Simulation summary

We ran DFT-HSE06 on NbW3Co3NiGe4 in Pm and found that its formation energy per atom is 0.01 eV atom⁻¹.
We ran DFT (LDA) on orthorhombic ordered W$_{0.5}$Mo$_{0.5}$S$_{0.5}$Se$_{1.5}$ in Pmc2$_{1}$ (remark: doubtful: it includes the strain energy of another functional's geometry) and found that its formation energy per atom is -0.73 eV atom⁻¹.
We ran mBEEF on tetragonal Ru$_{4}$Ti$_{5}$W in P4/mmm (remark: doubtful: it includes the strain energy of another functional's geometry) and found that its formation energy per atom is -0.70 eV atom⁻¹.
When tetragonal Bi$_{2}$Ni$_{4}$Sb$_{2}$Zr$_{3}$ in I$\bar{4}$2m is calculated with DFT (LDA) (remark: doubtful: it includes the strain energy of another functional's geometry), the formation energy per atom is -0.47 eV atom⁻¹.
When cubic Ag$_{5}$Al$_{4}$Ni$_{3}$Ti$_{4}$ in P$\bar{4}$3m is calculated with DFT-HSE06, the formation energy per atom is -0.22 eV atom⁻¹.
We ran DFT-HSE06 on tetragonal Ag$_{4}$Cu in I4/m (remark: doubtful: it includes the strain energy of another functional's geometry) and found that its formation energy per atom is 0.05 eV atom⁻¹.
We ran MACE-MPA-0 (machine-learned potential) on orthorhombic Be$_{3}$HgS$_{2}$Te$_{2}$ in Cmm2 and found that its formation energy per atom is -0.42 eV atom⁻¹.
We ran SevenNet-0 (machine-learned potential) on Co2NiCu3 in P3m1 and found that its formation energy per atom is 0.09 eV atom⁻¹.
We ran PET-OMAD-S (machine-learned potential) on orthorhombic Al$_{4}$MgY in Immm and found that its formation energy per atom is -0.25 eV atom⁻¹.
We ran DFT-PBEsol on Y2CuGa in P4/mmm and found that its formation energy per atom is -0.43 eV atom⁻¹.
We ran MACE-MPA-0 (machine-learned potential) on CsKCdPbO4 in P2/m and found that its formation energy per atom is -1.25 eV atom⁻¹.
We ran DFT-PBEsol on monoclinic ordered Mg$_{0.4}$Zn$_{0.6}$S in C2 and found that its formation energy per atom is -1.06 eV atom⁻¹.
We ran SevenNet-l3i5 (machine-learned potential) on Al4Zr3O12 in R-3 and found that its formation energy per atom is -3.07 eV atom⁻¹.
We ran r2SCAN+D3(BJ) on an isolated sheet of monoclinic IrS$_{4}$Sn in C2/m (1 ML) and found that its formation energy per atom is -0.41 eV atom⁻¹.
We ran r2SCAN+SOC on ZrGa2Al3 in C2/c and found that its formation energy per atom is -0.29 eV atom⁻¹.
We ran r2SCAN+SOC on ZrSiP2 in Pm (remark: doubtful: it includes the strain energy of another functional's geometry) and found that its formation energy per atom is -0.85 eV atom⁻¹.
When an isolated sheet of monoclinic AsSb$_{3}$Se$_{6}$ in P2$_{1}$/m (1 ML) is calculated with rVV10, the formation energy per atom is -0.09 eV atom⁻¹.
We ran MACE-MPA-0 (machine-learned potential) on orthorhombic FeTaTi$_{2}$ in Ama2 (remark: doubtful: it relaxed to a cell whose proportions differ from the given one's by over 8%) and found that its formation energy per atom is -0.07 eV atom⁻¹.
We ran rev-vdW-DF2 on an isolated sheet of rhombohedral ordered GaSe$_{0.5}$S$_{0.5}$ in R3m (1 ML) and found that its formation energy per atom is -0.59 eV atom⁻¹.
When tetragonal CuFePd$_{2}$ in P4/mmm is calculated with DFT-r2SCAN, the formation energy per atom is -0.14 eV atom⁻¹.
When tetragonal Cu$_{5}$Hf$_{2}$Zr in I4/mmm is calculated with DFT-r2SCAN, the formation energy per atom is -0.12 eV atom⁻¹.
When tetragonal Ag$_{8}$CuLa$_{10}$Zn in I4/mmm is calculated with DFT-HSE06 (remark: doubtful: it includes the strain energy of another functional's geometry), the formation energy per atom is -0.27 eV atom⁻¹.
When rhombohedral Hf$_{3}$Ta$_{3}$VZr$_{2}$ in R3 is calculated with PET-OMat-S (machine-learned potential), the formation energy per atom is 0.11 eV atom⁻¹.
We ran rMS-RPBEl on hexagonal AgSc$_{6}$Te$_{2}$ in P$\bar{6}$2m (remark: doubtful: it includes the strain energy of another functional's geometry) and found that its formation energy per atom is -0.64 eV atom⁻¹.